Calculated properties

Q: What does DFT (r2SCAN) give for interstitial-type O defect near the boundary of non-crystalline HfO2 on non-crystalline In2O3 (interface 1, depth 2.5 Å into a-HfO2, CN(Hf) = 2 and CN(O) = 1 for charge +2, CN(Hf) = 3 for charge -2) (remark: one site in one model; a metastable level in HSE06; its depth differs with its charge; the same calculation in HSE06 missed its lab check)?
A: The (+2/+1) charge transition level above the VBM of amorphous In2O3 is 0.52 eV.